{"compound": "In-Zn-O in the amorphous phase (In:Zn at. ratio 5:1)", "system": "O atom (bonded to 4 In; 3.64 Å from the defect) at interstitial H (charge -1; as a hydroxyl; nearest metals In at 2.6 Å, In at 3.0 Å, In at 3.0 Å, In at 3.3 Å and In at 3.3 Å)", "method": "LAK on r2SCAN geometries", "remark": "such values missed their lab check; a learned potential made the glass; the structure isn't a minimum in HSE06; it may ionize in a larger cell; metals trap two of the electrons, and in HSE06 such forms are almost never as stable as charge +1; includes a lasting rearrangement of the glass", "quadrupole coupling C_Q of ¹⁷O [MHz]": 0.99}
{"compound": "amorphous In-Ga-Zn-O (In:Ga:Zn = 2:3:1)", "system": "O atom (bonded to 1 In and 2 Ga; to 2 In and 1 Ga without the defect; 2.47 Å from the defect) at interstitial H (charge -1; as H on metal; nearest metals In at 1.8 Å, In at 2.1 Å, Ga at 2.7 Å, Ga at 2.8 Å and In at 3.2 Å)", "method": "r2SCAN", "remark": "such values missed their lab check; a learned potential made the glass; the structure isn't a minimum in HSE06; usually not the lowest form at this charge; includes a lasting rearrangement of the glass", "quadrupole coupling C_Q of ¹⁷O [MHz]": 4.89, "field-gradient asymmetry η": 0.21}
{"compound": "In-Ga-O in the amorphous phase (In:Ga at. ratio 1:5)", "system": "O atom (neighbours Ga at 1.84 Å (which has 4 O), Ga at 1.84 Å (4 O), Ga at 1.96 Å (5 O); 2.37 Å from the defect) at an O vacancy (charge +2; the missing O was bonded to 3 Ga; nearest metals Ga at 2.1 Å, Ga at 2.3 Å, Ga at 2.7 Å, Ga at 2.7 Å and Ga at 3.8 Å)", "method": "HSE06 on r2SCAN geometries", "remark": "such values missed their lab check; a learned potential made the glass", "quadrupole coupling C_Q of ¹⁷O [MHz]": 4.92, "field-gradient asymmetry η": 0.46}
{"compound": "Ga-Zn-O in the amorphous phase (Ga:Zn at. ratio 1:5)", "system": "O atom (bonded to 4 Zn; 3.60 Å from the defect) at interstitial H (charge -1; as H on metal; nearest metals Zn at 1.6 Å, Ga at 1.7 Å, Ga at 3.1 Å, Zn at 3.2 Å and Zn at 3.4 Å)", "method": "r2SCAN", "remark": "such values missed their lab check; a learned potential made the glass; usually not the lowest form at this charge", "quadrupole coupling C_Q of ¹⁷O [MHz]": -2.36, "field-gradient asymmetry η": 0.20}
{"compound": "amorphous In-Ga-Zn-O (In:Ga:Zn = 2:1:2)", "system": "O atom (bonded to 1 Ga and 2 Zn; to 1 In, 1 Ga and 2 Zn without the defect; 2.59 Å from the defect) at interstitial H (charge -1; as a hydroxyl; nearest metals In at 2.6 Å, In at 2.6 Å, Zn at 2.8 Å, In at 2.9 Å and Zn at 3.1 Å)", "method": "HSE06 on r2SCAN geometries", "remark": "such values missed their lab check; a learned potential made the glass; it may ionize in a larger cell; metals trap two of the electrons, and in HSE06 such forms are almost never as stable as charge +1", "quadrupole coupling C_Q of ¹⁷O [MHz]": -3.34}
{"compound": "amorphous In-Ga-Zn-O (In:Ga:Zn = 3:1:1)", "system": "O atom (bonded to 1 In and 2 Ga; 2.46 Å from the defect) at interstitial H (charge -1; as H on metal; nearest metals In at 1.7 Å, Ga at 2.4 Å, Ga at 2.9 Å, In at 2.9 Å and In at 3.2 Å)", "method": "r2SCAN", "remark": "such values missed their lab check; a learned potential made the glass; usually not the lowest form at this charge", "quadrupole coupling C_Q of ¹⁷O [MHz]": 5.60, "field-gradient asymmetry η": 0.41}
{"compound": "amorphous In-Ga-Zn-O (In:Ga:Zn = 1:3:2)", "system": "O atom (bonded to 1 Ga and 3 Zn; 2.96 Å from the defect) at an O vacancy (charge 0; the missing O was bonded to 1 Ga and 3 Zn; nearest metals Zn at 1.2 Å, Ga at 1.4 Å, Zn at 3.0 Å, Zn at 3.2 Å and Ga at 3.2 Å)", "method": "HSE06 on r2SCAN geometries", "remark": "such values missed their lab check; a learned potential made the glass; includes a lasting rearrangement of the glass", "quadrupole coupling C_Q of ¹⁷O [MHz]": 2.71}
{"compound": "Ga-Zn-O in the amorphous phase (Ga:Zn at. ratio 2:1)", "system": "O atom (bonded to 3 Ga; 2.92 Å from the defect) at interstitial H (charge -1; as a hydroxyl; nearest metals Ga at 2.5 Å, Ga at 2.7 Å, Ga at 3.1 Å, Ga at 3.3 Å and Ga at 3.3 Å)", "method": "HSE06 on r2SCAN geometries", "remark": "such values missed their lab check; a learned potential made the glass; metals trap two of the electrons; includes a lasting rearrangement of the glass", "quadrupole coupling C_Q of ¹⁷O [MHz]": 5.79}
{"compound": "amorphous In-Ga-Zn-O (In:Ga:Zn = 1:4:1)", "system": "O atom (bonded to 1 In and 2 Ga; 2.98 Å from the defect) at interstitial H (charge -1; as H on metal; nearest metals Ga at 1.6 Å, Ga at 1.8 Å, Zn at 2.8 Å, Ga at 3.1 Å and In at 3.2 Å)", "method": "LAK on r2SCAN geometries", "remark": "such values missed their lab check; a learned potential made the glass; usually not the lowest form at this charge", "quadrupole coupling C_Q of ¹⁷O [MHz]": 4.80}
{"compound": "amorphous In-Ga-Zn-O (In:Ga:Zn = 3:1:2)", "system": "O atom (bonded to 2 In and 1 Ga; to 2 In, 1 Ga and 1 Zn without the defect; 2.37 Å from the defect) at an O vacancy (charge +2; the missing O was bonded to 2 In and 1 Zn; nearest metals Zn at 2.2 Å, In at 2.3 Å, In at 2.4 Å, Zn at 2.7 Å and In at 3.0 Å)", "method": "HSE06 on r2SCAN geometries", "remark": "such values missed their lab check; a learned potential made the glass; includes a lasting rearrangement of the glass", "quadrupole coupling C_Q of ¹⁷O [MHz]": 6.79}
{"compound": "Ga-Zn-O in the amorphous phase (Ga:Zn at. ratio 1:1)", "system": "O atom (bonded to 2 Ga and 2 Zn at 1.90 to 2.06 Å), defect-free, quenched sample 5", "method": "r2SCAN", "remark": "such values missed their lab check; a learned potential made the glass", "quadrupole coupling C_Q of ¹⁷O [MHz]": -2.43, "field-gradient asymmetry η": 0.54}
{"compound": "amorphous In-Ga-Zn-O (In:Ga:Zn = 4:1:1)", "system": "O atom (bonded to 2 In, 1 Ga and 1 Zn; 3.46 Å from the defect) at an O vacancy (charge +2; the missing O was bonded to 2 In and 1 Ga; nearest metals In at 2.3 Å, Ga at 2.6 Å, In at 2.8 Å, Zn at 3.0 Å and In at 3.8 Å)", "method": "LAK on r2SCAN geometries", "remark": "such values missed their lab check; a learned potential made the glass", "quadrupole coupling C_Q of ¹⁷O [MHz]": 1.97}